GeTi2O6 (space group C222) was studied in PBE+U (remark: doubtful), where its hole mass (harmonic mean over directions) equals 2.445 m_e.

AlGaN2 (space group Pmc2_1) was studied in SCAN, where its theoretical smallest direct gap equals 3.284 eV.

BaKI2Br (space group P4/mmm) was studied in AM05, where its shear modulus (Hill average) equals 4.76 GPa, its Young's modulus (Hill average) equals 12.81 GPa, its elastic constant C11 equals 32.97 GPa, its elastic constant C12 equals 3.78 GPa and its elastic constant C13 equals 3.13 GPa.

Within PET-OMat-S (machine-learned potential), NiFe3Li4O8 (space group R-3m) (-3.6% biaxial strain in (0001), no Poisson relaxation) is found to have an energy relative to the unstrained cell of 21.12 meV/atom and a mean in-plane stress, positive in tension of -6.952 GPa.

Within PET-OMat-S (machine-learned potential), Al2TaTi5C4 (space group P3m1) (biaxial ε∥ = +2.4%, (0001) plane) is found to have an energy relative to the unstrained cell of 16.30 meV/atom and a mean in-plane stress, positive in tension of 8.203 GPa.

hcp ruthenium (space group P6_3/mmc) (+1% biaxial strain in (0001), no Poisson relaxation) was studied in DFT-PBEsol, where its mean distance to the nearest neighbour equals 2.640 Å, its shortest distance from Ru to its first shell of neighbours equals 2.640 Å and its longest distance from Ru to its first shell of neighbours equals 2.715 Å.

Within DFT-PBE, RuO2 (space group P42/mnm) (-0.5% uniaxial strain along [001]) is found to have a density of states within about 0.2 eV of the Fermi level of 0.557 states/eV per atom.

Within DFT-PBEsol, Sc6MgCdC2 (space group Fm-3m) (-1.5% biaxial strain in the (001) plane) is found to have a volume of 18.4 Å³ per atom.